Pt2Cu3 (C2/m), Zn on the Pt site (ZnPt), sublattice concentration 1/12
functional: PBEsol
energy of substitution: -0.6 eV

NaCd4As3 (R-3m), Ga on the Cd site (GaCd) (4-fold site), sublattice concentration 1/16
functional: r²SCAN+D3(BJ)
energy of substitution: 0.4 eV

In3Te4 (R-3m), Cd on the In site (CdIn) (site 1 of 2), sublattice concentration 1/12
functional: LDA
remark: doubtful: it includes the strain energy of another functional's geometry
energy of substitution: 0.3 eV

BaPdSiGe2 (I4mm), In on the Ge site (InGe), sublattice concentration 1/10
functional: HSE06
remark: doubtful: it includes the strain energy of another functional's geometry
energy of substitution: 0.2 eV

TlSn2Br5 (Fmmm), Ge on the Sn site (GeSn), sublattice concentration 1/8
functional: AM05
remark: doubtful: it includes the strain energy of another functional's geometry
energy of substitution: 0.7 eV

La2Pd2Pb (P4/mbm), Sn on the Pb site (SnPb), sublattice concentration 1/6
functional: r2SCAN
energy of substitution: -0.2 eV

Y3ScO6 (R-3), Ni on the Sc site (NiSc) (site 1 of 2), sublattice concentration 1/4
functional: PBEsol
remark: doubtful
energy of substitution: 7.6 eV

Ga5AlP4As2 (Pm), Sb on the P site (SbP) (site 1 of 4), sublattice concentration 1/8
functional: HSE06
remark: doubtful: it includes the strain energy of another functional's geometry
energy of substitution: 1.0 eV

C15 YbIr2, Ca on the Yb site (CaYb), sublattice concentration 1/8
functional: MACE-MPA-0 (machine-learned potential)
energy of substitution: 0.4 eV

In8PAs7 (Cm), Pb on the In site (PbIn) (site 5 of 8), sublattice concentration 1/16
functional: r²SCAN+rVV10
energy of substitution: 1.4 eV

Ga2AlBN4 (P-42m), Si on the B site (SiB), sublattice concentration 1/4
functional: PBEsol
energy of substitution: 0.5 eV

Zr4Ti3N7 (P-1), Mo on the Ti site (MoTi) (site 2 of 2), sublattice concentration 1/6
functional: SevenNet-l3i5 (machine-learned potential)
energy of substitution: 3.2 eV

CsCl-type NiMn, Pt on the Mn site (PtMn), sublattice concentration 1/16
functional: LDA
remark: doubtful: it includes the strain energy of another functional's geometry
energy of substitution: -1.4 eV

CoPdGe2Si2 (R3m), In substituting for Si (4-fold site), 1 in 8
functional: PBEsol
energy of substitution: 0.5 eV

In5SnSb3Te (P1), Ge on the In site (GeIn) (site 5 of 5), sublattice concentration 1/15
functional: HSE06
remark: doubtful: it includes the strain energy of another functional's geometry
energy of substitution: 1.5 eV

Ga8Te3Se4S (P1), P substituting for Se (site 3 of 4), 1 in 8
functional: r²SCAN+D3(BJ)
remark: doubtful
energy of substitution: 1.4 eV